Computed values

Q: What does HISS+SOC give for the (0001) surface of Sc2Te3 (space group R-3c) (6.6 Å film)?
A: The ionisation energy is 5.39 eV.

Task: estimate the HSE06 hybrid DFT result for the (100) surface plane of Cu$_{2}$HfS$_{3}$ (space group P2$_{1}$/m) (6.0 Å film).
Answer: ionisation energy 5.49 eV

Q: What does HSE06 hybrid DFT give for the (10$\bar{1}$0) surface plane of MgPb$_{2}$Se$_{3}$ (space group P$\bar{3}$m1) (3.6 Å film)?
A: The ionisation energy is 5.09 eV.

Q: What does r2SCAN meta-GGA give for the (11-20) surface of BaAgBi (space group P-6m2) (4.9 Å film)?
A: The ionisation energy is 3.20 eV.

Task: estimate the r2SCAN meta-GGA result for the (10-10) surface of Ga5AlN3As3 (space group P31m) (10.7 Å film).
Answer: ionisation energy 4.65 eV

Task: estimate the r2SCAN meta-GGA result for the (111) surface plane of lithium hexahydridoplatinate(IV) (space group Fm$\bar{3}$m) (7.6 Å film).
Answer: ionisation energy 6.48 eV

Task: estimate the r2SCAN meta-GGA result for the (010) surface of OsBiSe (space group P21/c) (12.8 Å film).
Answer: ionisation energy 4.64 eV

Task: estimate the r2SCAN meta-GGA result for the (100) surface plane of Ba$_{2}$CaS$_{3}$ (space group Immm) (6.4 Å film).
Answer: ionisation energy 3.68 eV

Q: What does r2SCAN meta-GGA give for the (110) surface of MgCN2 (space group I-42d) (9.5 Å film) (remark: doubtful: the cells may differ in a second way, such as a distortion that only some of them made, so their differences needn't come from the stated change)?
A: The ionisation energy is 6.51 eV.

Q: What does DFT (PBEsol) give for the (010) surface plane of Pb$_{3}$SeTe$_{2}$ (space group Pmmn) (9.5 Å film)?
A: The ionisation energy is 4.49 eV.

Q: What does LAK give for the (10-10) surface of ScAgSe2 (space group P-3m1) (10.0 Å film)?
A: The ionisation energy is 5.67 eV.

Q: What does HSE06 hybrid DFT give for the (100) surface plane of B$_{5}$N$_{4}$P (space group I$\bar{4}$) (9.0 Å film)?
A: The ionisation energy is 5.82 eV.

Q: What does SCAN give for a (001) film of zirconium(IV) oxide (about 8 Å thick)?
A: The ionisation energy is 7.46 eV.

Q: What does r2SCAN meta-GGA give for neutral $\mathrm{V_{Te}}$ (site 3 of 5) in a sheet of Bi$_{2}$SSb$_{2}$Te$_{5}$ (20-atom cell) (remark: doubtful)?
A: The ionisation energy is 4.97 eV.

Task: estimate the WC result for the (010) surface plane of CdCu$_{2}$GeS$_{3}$Te (space group Cm) (15.8 Å film).
Answer: ionisation energy 5.39 eV

Task: estimate the rVV10 result for a sheet of AlCrSe$_{3}$ (space group P2$_{1}$/m) (1 layer).
Answer: ionisation energy 5.71 eV